Simulation summary

Compound & Space group & System & Functional & Surface energy [J/m²] & measured \\
\hline
(010)-oriented triclinic Ba$_4$La$_4$AlTi$_7$O$_{21}$N$_3$ surface & No. 1 & - & r²SCAN & 1.24 & - \\
(100)-oriented tetragonal CaSb$_2$O$_4$ surface & No. 135 & - & r²SCAN & 0.47 & - \\
Ba4PdAs2 & Cc & (20-1) surface & r2SCAN+rVV10 & 0.67 & - \\
CaF2 & Fm-3m & (111) surface & r²SCAN & 0.49 & surface energy = 0.45 J/m² (fluorite, single crystal, (111) face, cleavage) \\
(11$\bar{2}$6)-oriented rhombohedral LiIn$_4$P$_3$TeS surface & No. 160 & - & r2SCAN+rVV10 & 0.66 & - \\
BeInAlSiAs4 & I-4 & (100) surface & r2SCAN+rVV10 & 1.21 & - \\
(110)-oriented orthorhombic Fe$_5$CoB$_2$ surface & No. 31 & - & r²SCAN & 2.58 & - \\
(023)-oriented orthorhombic CaIrO$_3$ surface & No. 63 & - & r²SCAN & 1.53 & - \\
(010)-oriented orthorhombic Y$_3$InC$_2$ surface & No. 63 & - & r²SCAN & 1.06 & - \\
(101)-oriented orthorhombic Cs$_3$BiTe$_3$ surface & No. 62 & - & r2SCAN+rVV10 & 0.21 & - \\
monoclinic BaBiO3 & C2/m & (11-2) surface & r²SCAN & 0.63 & - \\
(102)-oriented tetragonal MnCo$_2$Ga$_4$ surface & No. 123 & - & r²SCAN & 1.64 & - \\